Calculated properties

MACE-MPA-0 (machine-learned potential) predicts that the Zn-Sc-Bi compound ZnScBi (P4/nmm) (remark: doubtful: it relaxed to a cell whose proportions differ from the given one's by over 8%) has a lowest optical phonon at the zone centre (negative if imaginary) of 54.01 cm⁻¹.
MACE-MPA-0 (machine-learned potential) predicts that the Pd-Au-Ag-In compound PdAuAgIn (F-43m) has a lowest optical phonon at the zone centre (negative if imaginary) of 95.30 cm⁻¹.